Computed values

[HSEsol] Mg3Se2Te [P-3m1]: theoretical bandgap = 1.15 eV
[DFT-PBE] TmV4Al8 [I4/mmm]: V/N = 16.5 Å^3/atom
[DFT-PBE] BiKO2 [R-3m, rhombohedral]: direction-averaged hole mass mh (harmonic mean) = 2.199 m_0
[PET-OMAD-S (machine-learned potential)] Ti3WSi8 [Amm2], -1% uniaxial strain along [100]: V/N = 13.8 Å^3/atom